Computed values

α-cristobalite SiO2(101) with 4.9 single silanols per nm², etch step (*O)2SiF2 + HCl(g) + H2O(g) → (*O)SiClF2 + *OH + H2O(g) (HCl breaking the Si-O back bond, with H2O as the proton's relay; once the site has reacted with 1 HF), 1.63 nm² cell
functional: ωB97M-V//r²SCAN+rVV10 with a CCSD(T) cluster correction
remark: r2SCAN+rVV10 missed its lab check on barriers; a higher saddle may lie on the way; the saddle covers only a later part of the step; the saddle covers only part of the step
activation barrier relative to the adsorbed state: 1.09 eV

fluorinated alpha-Al2O3(0001), 10.2 F/nm², ligand transfer F* + SiHCl(CH3)2 → H* + SiFCl(CH3)2, which hands H to a top Al atom (originally bonded to 2 O and 2 F), 1.37 nm² surface cell
functional: r²SCAN+rVV10
remark: this method missed its lab check on barriers; the starting site has a lower form
activation barrier relative to the adsorbed state: 0.73 eV
ΔE_TS (relative to the separated reactants): 0.23 eV
transition-state energy relative to the adsorbed products: 0.51 eV

H-Ge(110) surface with each top Ge atom singly terminated, etch step Cl2(g) → Cl (on a further Ge) + Cl (on the site's own Ge and its neighbour Ge), with the surface's Ge-Ge and Ge-Ge (the named bond) parted (the first reaction of Cl2 near the Ge-Ge chain bond of (*Ge)(*GeH)2GeCl), 1.36 nm² surface cell
functional: rev-vdW-DF2//r²SCAN+rVV10
remark: r2SCAN+rVV10 missed its lab check on barriers; another bond may react more easily
activation barrier relative to the adsorbed reactants: 0.45 eV
ΔE_TS vs. isolated reactants: 0.16 eV
energy barrier for the reverse reaction: 1.01 eV
effective barrier (largest energy rise from an earlier to a later state along the pathway): 0.45 eV

Si(100)-(2×1), with one F on each dimer atom, etch step (*Si)GeF3 → *SiF + GeF2(g) (GeF2 leaving; once the site has reacted with 2 F2; Ge in place of the reacting Si atom), 1.18 nm² cell
functional: rev-vdW-DF2//r²SCAN+rVV10
remark: r2SCAN+rVV10 missed its lab check on barriers
activation energy: 0.93 eV

β-Si3N4(0001) with Cl and NH coverages of 6.0 and 6.0 nm⁻², etch step (*N)2(*NH)SiCl + HCl(g) + H2O(g) → (*N)2SiCl2···*NH2 + H2O(g) (HCl adding across the Si-N back bond (to *NH), with H2O as the proton's relay), 1.50 nm² surface cell
functional: r²SCAN+rVV10
remark: this method missed its lab check on barriers; a higher saddle may lie on the way; a lower path may exist
activation barrier relative to the adsorbed reactants: 2.02 eV
ΔE_TS vs. isolated reactants: 1.41 eV
reverse activation energy from an intermediate: 0.48 eV
effective barrier (largest energy rise from an earlier to a later state along the pathway, including desorption): 2.37 eV